crystal & space group & system & functional & remark & result \\
\hline
V2CN & P4/mmm, No. 123 & - & PET-OMAD-S (machine-learned potential) & - & cell volume per atom 9 Å³/atom \\
Al3N2P & Imm2, No. 44 & neutral V_N, 30-atom cell & GGA-PBE & - & calculated HOMO-LUMO energy gap ΔE_HL 0.000 eV \\
Au2In3Sb & R3m, No. 160 & neutral V_Au (next to 7 In and 1 Sb), under +2% of biaxial strain in the (0001) plane (on the ordered crystal's own axes), 24-atom cell, from the pure elements & PBE+D3(BJ) & doubtful: it includes the strain energy of another functional's geometry & ΔE_f 0.9 eV \\
TiNbO4 & I-4m2 & - & r²SCAN & - & magnetization M 0.1 μB/atom \\